* quartz (silicon dioxide) (space group P3_221), K interstitial defect (K_i), net spin 0 μB at charge +1 and 1 μB at charge 0: DD-r2SCAN + one-dimensional multiphonon theory with HSE06 coupling (remark: one charge is never the lowest (negative U); one vibration describes it poorly; from an extrapolated curve; other routes probably dominate; such values missed their lab check badly, and real capture can be far faster) direct multiphonon capture cross-section at 300 K (electron capture at charge +1) 1.8e-20 cm²
* (In, Ta) co-doped monoclinic ZrO2 (P21/c) with 6.25% In and 6.25% Ta on the cation sites, stress-free, one quasi-random Zr28In2Ta2O64 cell: r2SCAN+rVV10 density 6.202 g/cm³, effective polar phonon frequency 344 cm-1
* S vacancy near the interface of amorphous HfO2 on one-layer WS2, 1.5 Å into the monolayer WS2 from interface 2, at a site bonded to 3 W, Fermi level at the VBM of monolayer WS2, against orthorhombic S8: HISS (remark: one site in one model; not checked against measurements) formation energy (charge 0) 3.29 eV, formation energy (charge -1) 4.78 eV, formation energy (charge -2) 7.06 eV
* gaseous CrMe2⁺, sextet, rearranged, cation of: dimethylchromium: ωB97X-D3(BJ) Hirshfeld charge on the Cr atom 0.75 e, Hirshfeld spin population on the Cr atom 4.86
* elementary step Al(CH3)3Br* + * → Al(CH3)3* + Br* on Mo(110): optB88-vdW//rev-vdW-DF2 (remark: the same calculation in rev-vdW-DF2 missed its lab check; an adsorbate has partly split; a pose with a barely broken bond is lower; the path may rise further; only an estimate, as no saddle converged; further bonds break past the saddle) activation barrier from the adsorbed reactant 0.01 eV
* Pca2₁ ZrO2 with Y on 12.5% and Ta on 12.5% of the cation sites, stress-free, one quasi-random Zr24Y4Ta4O64 cell, uniform polarization reversal with oxygen crossing the cation planes, through Pbcm: r²SCAN (remark: not checked against measurements) switching barrier 135.7 meV per formula unit, energy of the reversed state relative to the start, with the dopants left in place 0.1 meV per formula unit, spontaneous polarization (half the charge switched along c) 69.0 μC/cm²
* nickel-doped HfO2 in the polar Pca2_1 phase, Ni on 9.38% of cation sites with compensating V_O on 4.69% of O sites, stress-free, one quasi-random Hf29Ni3O61 cell, uniform polarization reversal through the tetragonal structure: r²SCAN (remark: not checked against measurements; probably an upper bound; an electronic state is unsure) switching barrier 45.1 meV per formula unit
* Mg2Ir5GaB2 (space group P4/mbm), r2SCAN structure: r²SCAN ballistic conductance per area (across the (001) plane) 0.562 ×10¹⁵ S/m², ballistic conductance per area (across the (100) plane) 0.379 ×10¹⁵ S/m², ballistic conductance per area (across the (110) plane) 0.350 ×10¹⁵ S/m², ballistic conductance per area (across the (101) plane) 0.553 ×10¹⁵ S/m², ballistic conductance per area (across the (111) plane) 0.545 ×10¹⁵ S/m²